formula & symmetry & case & theory & work function [eV] & expt. \\
\hline
HfNiRh2 (111) surface & P4/mmm & - & DFT (r2SCAN) & 4.52 & - \\
Pd5AlP (312) surface & P4/mmm & - & DFT (r2SCAN) & 4.54 & - \\
Ti6ON2 (2-1-12) surface & P-31m & - & DFT (r2SCAN) & 3.12 & - \\
Y4HfN5 (101) surface & C2/m & - & DFT (r2SCAN) & 1.78 & - \\
PbCdTe2 (10-14) surface & R-3m & - & r2SCAN+rVV10 & 4.59 & - \\
YRhZn2 (170) surface & Cmcm & - & DFT (r2SCAN) & 3.46 & - \\
TaMnPt6 (113) surface & P4/mmm & - & DFT (r2SCAN) & 5.05 & - \\
C11b NbSi2 (103) surface & - & - & DFT (r2SCAN) & 4.39 & NbSi2 (P6222): work function = 4.2 eV \\
V3Ga2N & P4132 & (211) surface & DFT (r2SCAN) & 3.94 & - \\
HfTi5C4 (100) surface & C2/m & - & DFT (PBEsol) & 3.67 & - \\
La5Ge3N (120) surface & Pnma & - & r2SCAN+rVV10 & 2.70 & - \\
Sc3IrSi3 & Pnma & (103) surface & DFT (r2SCAN) & 3.73 & - \\
Ta3Al (310) surface & Pm-3n & - & r2SCAN+rVV10 & 4.28 & - \\
WRu3 & P63/mmc & (10-13) surface & DFT (r2SCAN) & 4.47 & - \\
Ti2SiC MAX phase (10-12) surface & - & - & DFT (r2SCAN) & 3.33 & - \\
Ti3V2Ge3 (10-10) surface & P6_3/mcm & - & DFT (r2SCAN) & 4.88 & - \\
Ti5VC6 (131) surface & C2/m & - & DFT (r2SCAN) & 4.29 & - \\
Y3Pd2 (11-20) surface & R-3 & - & r2SCAN+rVV10 & 3.02 & - \\
YSc2Mg2 (105) surface & I4/mmm & - & DFT (PBEsol) & 3.66 & - \\
NaAu2Si (301) surface & Pnma & - & DFT (r2SCAN) & 4.00 & - \\
Rh4Pt5 (211) surface & I4/mmm & - & DFT (r2SCAN) & 5.03 & - \\
Hf2Nb2C3 (10-17) surface & R-3m & - & DFT (r2SCAN) & 3.99 & - \\
γ-ZrNiH3 (011) surface & - & no spin & DFT (r2SCAN) & 4.07 & - \\
Y2Ni2Cu (112) surface & Immm & no spin & DFT (PBEsol) & 3.41 & - \\